DFT results

Calculations on an In atom (bonded to 5 O; 3.70 Å from the defect) at an O vacancy holding one H (charge +1; as H on metal; the missing O was bonded to 1 In and 2 Ga; nearest metals Ga at 1.9 Å, In at 2.2 Å, Ga at 2.4 Å, Ga at 2.9 Å and Ga at 3.5 Å) in a-In-Ga-O (cation ratio In:Ga = 1:1) with r²SCAN (remark: such values missed their lab check, which had only other elements; a learned potential made the glass; the sign means little, as η is near 1) yield a ¹¹⁵In NMR quadrupolar coupling parameter C_Q of -190 MHz and an electric-field-gradient (EFG) asymmetry η of 0.98.
With LAK on r²SCAN geometries, we obtain for an In atom (bonded to 5 O; 3.45 Å from the defect) at an O vacancy (charge 0; the missing O was bonded to 3 In; nearest metals In at 1.7 Å, In at 2.1 Å, In at 3.4 Å, In at 3.6 Å and In at 3.8 Å) in a-In-Zn-O (cation ratio In:Zn = 2:1) (remark: such values missed their lab check, which had only other elements; a learned potential made the glass; it may ionize in a larger cell) a ¹¹⁵In NMR quadrupolar coupling parameter C_Q of 102 MHz.